DFT results

polar orthorhombic (Pca21) HfO2, (001) film at 0% biaxial strain, lowest unconstrained path found for polarization reversal in 32 formula units by HSE06 on r2SCAN+rVV10 geometries -> theoretical band gap (at the transition state) 6.21 eV
wurtzite GaN alloyed with Er at 33.3% of the cation sites, zero stress, single Ga32Er16N48 SQS, homogeneous polarization switching via the nonpolar h-BN-like phase by HSE06 on r2SCAN+rVV10 geometries (remark: 4f levels left out) -> theoretical band gap (at the transition state) 2.20 eV
Hf0.5Zr0.5O2:Ge (Pca2₁, Ge on 6.25% of cation sites), (111) layer biaxially strained by 0%, one Hf15Zr15Ge2O64 quasirandom cell, no configurational averaging by DFT-LDA (remark: not checked against measurements) -> theoretical band gap (counting any defect levels) 3.75 eV
Hf0.5Zr0.5O2 (polar orthorhombic, Pca2_1) co-doped with Al on 3.12% and Y on 3.12% of cation sites, with charge-compensating vacancies on 1.56% of the O sublattice, zero external stress, single Hf15Zr15AlYO63 SQS cell, lowest-lying free (unconstrained) switching path found, 32-f.u. cell by HSE06 on r2SCAN+rVV10 geometries -> theoretical band gap (at the transition state) 5.77 eV
tetragonal (P42/nmc) ZrO2 with Ti on 6.25% of the cation sites, clamped to the polar phase's (111) plane at +2% biaxial strain, in its own lowest orientation, one quasi-random Zr30Ti2O64 cell by HSE06 on r2SCAN+rVV10 geometries (remark: not checked against measurements; the tetragonal cell is distorted, and is tetragonal only on average) -> theoretical band gap (counting any defect levels) 5.13 eV
stack of MoS2, WS2 and WS2 (bottom to top) in AbA BcB CbC stacking, anion positions in capital letters, lowest plane first, strained to remove the lattice mismatch by HSE06 on r2SCAN+rVV10 geometries (remark: not checked against measurements) -> theoretical band gap 1.40 eV
polar orthorhombic (Pca21) ZrO2 with Sc on 6.25% of the cation sites and compensating vacancies on 1.56% of the O sites, clamped to the polar phase's (001) plane at 0% biaxial strain, in its own lowest orientation, one quasi-random Zr30Sc2O63 cell by HSE06 on r2SCAN+rVV10 geometries (remark: not checked against measurements) -> theoretical band gap (counting any defect levels) 4.92 eV
an antiparallel bilayer of PtS2 on H-MoTe2 in AbA BaC stacking, sites lettered from the bottom, anions in capitals, strained to a common lattice by HSE06 on r2SCAN+rVV10 geometries (remark: not checked against measurements) -> theoretical band gap 1.01 eV